{"formula": "ordered MgBeTe₀.₅Se₁.₅", "sg": "R3m, rhombohedral", "xc": "PET-OMat-S (machine-learned potential)", "C44 [GPa]": 17.89, "VRH Poisson's ratio": 0.302, "longitudinal acoustic velocity (polycrystalline average) [km s⁻¹]": 4.549, "polycrystalline transverse sound velocity [km s⁻¹]": 2.425, "Debye temperature (elastic) [K]": 281.5}